Computed values

CoCu7 [P4/mmm, tetragonal], point defect Mn_Co, 1 in every 4 substituted by DFT (PBEsol) -> cell parameter a 3.569 Å, unit cell dimension c 7.099 Å, mean dopant–neighbour distance over the 12 closest atoms 2.536 Å, per-atom volume change ΔV/V0 0.818 %
Ti3Fe2Al [P4/mmm] by EAM (force field) (remark: doubtful: it relaxed to a cell whose proportions differ from the given one's by over 8%) -> bulk modulus 85 GPa
CaPdIn [P31m, trigonal], neutral point defect H_i, 27-site supercell by HSE06 hybrid DFT -> density of electronic states g(E) within roughly 0.4 eV on either side of the Fermi level 0.421 states/eV per atom
CaMgNiGe2 [I-4m2, tetragonal], neutral point defect O_i, 25 atoms per supercell, pure elements as reference by HSE06 hybrid DFT (remark: doubtful: it includes the strain energy of another functional's geometry) -> defect formation energy -2.04 eV
Sr3MoO6 [R-3] by HSE06 hybrid DFT -> cell parameter a 9.789 Å, unit cell dimension c 11.45 Å
Zr5Pb3As [P6_3/mcm, hexagonal], point defect Sb_As, 1 in every 4 substituted by TM -> density of electronic states g(E) within roughly 0.4 eV on either side of the Fermi level 0.520 states/eV per atom
Cs2TlSb [P2_1/m, monoclinic], (010)-oriented surface, film thickness 4.7 Å by HSE06 hybrid DFT -> theoretical minimum direct band gap 1.740 eV
MgSO4 (magnesium sulphate) [I-4, tetragonal], (100)-oriented surface, film thickness 10.4 Å by HSEsol -> E_vac − E_VBM 9.50 eV
Cu2HgGeTe2S2 [Fmm2, orthorhombic] by PET-OMat-S (machine-learned potential) -> isotropic aggregate VS 1.820 km/s, Debye temperature derived from elastic moduli 208.1 K
Ca3ZnAl3Ge2 [P-62m], neutral Al-on-Ge antisite, 27-atom cell by r2SCAN meta-GGA -> density of electronic states g(E) within roughly 0.4 eV on either side of the Fermi level 0.281 states/eV per atom
NbMo5PtAg [Pmm2], neutral Mo-on-Ag antisite, 32-atom cell, from the pure elements by PET-MAD-S 1.6 (machine-learned potential) -> defect formation energy -1.44 eV
Cu [C2/m], Pd substituting for Cu (site 1 of 2), 1 in 27 by r2SCAN meta-GGA -> cell parameter a 4.390 Å, b-axis lattice constant 2.536 Å, unit cell dimension c 6.423 Å, mean dopant–neighbour distance over the 12 closest atoms 2.572 Å, per-atom volume change ΔV/V0 1.386 %
orthorhombic platinum monosilicide, point defect Al_Pt, 1 in every 16 substituted by r2SCAN meta-GGA -> mean dopant–neighbour distance over the 10 closest atoms 2.663 Å, per-atom volume change ΔV/V0 0.263 %
MgVCo2 [P4/mmm, tetragonal], (110)-oriented surface, film thickness 4.0 Å by r2SCAN+rVV10 (remark: doubtful) -> density of electronic states g(E) within roughly 0.2 eV on either side of the Fermi level 0.624 states/eV per atom, spin polarization ratio near the Fermi energy 9.82 %, largest on-site spin moment 1.439 μ_B
ScHf3Al8 [P3m1] by DFT-LDA -> density of electronic states g(E) within roughly 0.4 eV on either side of the Fermi level 0.424 states/eV per atom
Y3Ag3Ga8 [C2/m, monoclinic], point defect Ti_Y (17-fold site), 1 in every 6 substituted by HSE06 hybrid DFT -> density of electronic states g(E) within roughly 0.4 eV on either side of the Fermi level 0.239 states/eV per atom, spin polarization ratio near the Fermi energy 11.67 %, total spin magnetic moment of the cell 1.389 μ_B, largest on-site spin moment 1.353 μ_B
Sc2Cu3Ga [R-3m, rhombohedral], point defect Si_Ga, 1 in every 4 substituted by r2SCAN meta-GGA -> density of electronic states g(E) within roughly 0.4 eV on either side of the Fermi level 0.667 states/eV per atom
MgCd2Zn3S6 [Cm, monoclinic], neutral point defect Vac_Zn (site 1 of 3), 36 atoms per supercell, pure elements as reference by SevenNet-l3i5 (machine-learned potential) -> defect formation energy 3.46 eV
Mg2NiAg [Fm-3m, cubic], point defect Cu_Ag, 1 in every 8 substituted by HSE06 hybrid DFT -> density of electronic states g(E) within roughly 0.4 eV on either side of the Fermi level 0.326 states/eV per atom
MgCd2Zn3Se6 [P3m1], neutral Se vacancy (site 5 of 6), 36-atom cell by r2SCAN meta-GGA -> theoretical maximum gap around the Fermi energy 1.472 eV, theoretical gap between the highest occupied and lowest unoccupied levels 1.472 eV
NaNiAsO4 [P-1, triclinic] by DFT (PBEsol) -> largest on-site spin moment 1.565 μ_B
K3Ni2F7 [I4/mmm, tetragonal] by r2SCAN+rVV10 (remark: not the ground state) -> largest on-site spin moment 1.770 μ_B
LaO2 [Amm2, orthorhombic] by r2SCAN meta-GGA -> theoretical band gap 2.84 eV
Y2Sc5AlN8 [C2/m, monoclinic], point defect O_N (next to 4 Sc and 2 Y), 1 in every 16 substituted by DFT (PBEsol) -> substitutional energy -3.25 eV